First-principles data

| Formula | Symmetry | Method | Result |
|---|---|---|---|
| Au3SbS3 | R3c | r2SCAN | mean Bader basin volume (Au) 24.4 Å³; mean Bader basin volume (Sb) 22.5 Å³; mean Bader basin volume (S) 21.5 Å³ |
| Ag<sub>2</sub>CuF<sub>6</sub> | P2<sub>1</sub>/c, No. 14 | r2SCAN+U | electrons per atom (filled shells, Ag 4d) 9.3; band centre from the valence band top (filled shells, Ag 4d) -2.33 eV; electrons per atom (filled shells, Cu 3d) 9.1; band centre from the valence band top (filled shells, Cu 3d) -3.10 eV; electrons per atom (filled shells, F 2p) 5.7; band centre from the valence band top (filled shells, F 2p) -3.38 eV |
| BiMnPtO6 | P42nm | r2SCAN | sizes of spin moments (with spin-orbit coupling, Mn) 2.96 μB |
| Sr(BF<sub>4</sub>)<sub>2</sub> (strontium tetrafluoroborate) | C2/m, No. 12 | r2SCAN shifted to the HSE06 gap | refractive index at long wavelengths 1.39; electronic permittivity 1.93; refractive index at 589 nm 1.39; birefringence at long wavelengths 0.013; birefringence at 589 nm 0.013; Abbe number 150 |
| CoP (cobalt monophosphide) | Cmc2<sub>1</sub>, No. 36 | r2SCAN | mean interband ε2 from 800 to 2500 nm 25 |
| KSmP2S7 | P21/c | r2SCAN | electron mass (at 3° from the normal to the ab plane) 2.9 m_e; electron mass (along b) 3.6 m_e; electron mass (at 3° from a) 7.7 m_e |
| Rb2KGaSb2 | Ibam | r2SCAN+rVV10 | electron density of states mass 0.97 m_e; effective density of conduction states at 300 K 2.4e+19 per cm³; distance to the next conduction band 0.35 eV; hole mass 1.5 m_e; hole density of states mass 4.1 m_e; effective density of valence states at 300 K 2.1e+20 per cm³ |
| Ba2BiSbO6 | Pn-3 | r2SCAN | gap slope with pressure 14.0 meV/GPa; computed gap slope with log volume -1.88 eV; hydrostatic bulk modulus 134 GPa |
| Au4Al | Cmmm | r2SCAN | reflectance (450 nm) 67 %; reflectance (550 nm) 79 %; reflectance (633 nm) 79 %; reflectance (650 nm) 80 % |
| CaIr<sub>2</sub>ScTi | I-4m2, No. 119 | r2SCAN | field gradient Vzz (Ca) 1.25 ×10²¹ V/m²; field gradient's asymmetry (Ca) 0.00; quadrupole coupling size (Ca) 1.24 MHz; highest NQR line (Ca) 0.265 MHz; field gradient Vzz (Sc) 2.78 ×10²¹ V/m²; field gradient's asymmetry (Sc) 0.00 |
| Ga<sub>5</sub>NiSc<sub>6</sub> | Cmmm, No. 65 | r2SCAN | log moment slope with log volume 0.06; hydrostatic bulk modulus 88.9 GPa |
| LaPtAl6 | P4/mmm | r2SCAN | absorption of a small sphere in water (400 to 700 nm) 13 μm²/μm³; absorption of a small sphere in water (700 to 1350 nm) 5.0 μm²/μm³ |
| Al<sub>2</sub>EuSe<sub>4</sub> | Cccm, No. 66 | r2SCAN+rVV10 | mean Bader basin volume (Eu) 21.8 Å³; mean Bader basin volume (Al) 6.0 Å³; mean Bader basin volume (Se) 36.4 Å³ |
| Ce<sub>3</sub>InNiPt<sub>2</sub>Sn<sub>2</sub> | Amm2, No. 38 | r2SCAN | magnetic moment 0.00 μB/atom |
| LaNiO<sub>4</sub>Sr | I4mm, No. 107 | r2SCAN+U | bulk modulus 147 GPa |
| Mg<sub>5</sub>N<sub>8</sub>Ta<sub>3</sub> | R-3m, No. 166 | r2SCAN | reflectance (450 nm) 25 %; reflectance (550 nm) 21 %; reflectance (633 nm) 17 %; reflectance (650 nm) 16 % |
| MgZn<sub>2</sub>Zr | P4/mmm, No. 123 | r2SCAN | interband ε2 (3 eV) 21; interband ε2 (5 eV) 5.6 |
| AsKO<sub>6</sub>Pu | P-1, No. 2 | r2SCAN | electron density of states mass 8.6 m_e; effective density of conduction states at 300 K 6.3e+20 per cm³; distance to the next conduction band of its spin 0.00 eV; distance to the conduction bottom of the other spin 0.35 eV; hole mass 12 m_e; hole density of states mass 9.3 m_e |
| Cl<sub>5</sub>CsMnZn | C2/c, No. 15 | r2SCAN+U+rVV10 | electron density of states mass 0.51 m_e; effective density of conduction states at 300 K 9.3e+18 per cm³; distance to the next conduction band of its spin 0.41 eV; hole mass 6.0 m_e; hole density of states mass 6.5 m_e; effective density of valence states at 300 K 4.2e+20 per cm³ |
| KN<sub>2</sub>P | I-42d, No. 122 | r2SCAN | gap slope with pressure 10.7 meV/GPa; computed gap slope with log volume -1.64 eV; computed least direct gap slope with log volume -1.64 eV; hydrostatic bulk modulus 153 GPa |
| C9H16B9NO | P-1 | r2SCAN+rVV10 | electron mass (at 14° from [1−1−1]) 7.7 m_e; electron mass (at 30° from [111]) 17 m_e |
| LaTe<sub>3</sub>Y<sub>2</sub> | Immm, No. 71 | r2SCAN+rVV10 | mean Bader charge (La) 1.43 e; mean Bader charge (Y) 1.65 e; mean Bader charge (Te) -1.58 e |
| orthorhombic dimolybdenum carbide | - | r2SCAN | permittivity at 633 nm (ε1) 3.3; permittivity at 633 nm (ε2) 24 |
| KAgPuTeSe2 | P21/m | r2SCAN+rVV10 | states at the Fermi level 0.44 per eV per atom |